DFT results

According to r²SCAN, the (010) surface of Hf2Ti3Ge4 (space group P21/c) (13.7 Å film) has an E_surf of 2.18 J/m2.